ZnSnS3 in R-3, rhombohedral was studied in PBEsol, where its lowest optical phonon at the zone centre (negative if imaginary) equals 65.01 cm⁻¹, its mean electronic relative permittivity equals 7.964 and its long-wavelength refractive index (mean over directions) equals 2.822.

Mg2LuSbO6 in R3, rhombohedral (at the lattice parameters of Mg2ScSbO6) was studied in r2SCAN, where its hole mass (harmonic mean over directions) equals 3.058 m_e, its shear modulus (Hill average) equals 94.27 GPa, its Young's modulus (Hill average) equals 242.6 GPa, its elastic constant C11 equals 325.3 GPa and its elastic constant C12 equals 150.2 GPa.

Zr2IrNi3Si4 in P-4m2 was studied in HSE06 (remark: doubtful: it includes the strain energy of another functional's geometry), where its formation energy equals -0.9 eV per atom.

Sc2MnPt9 in I4/mmm, tetragonal was studied in PBEsol (remark: not the ground state), where its net magnetic moment equals 0.3 μB per atom.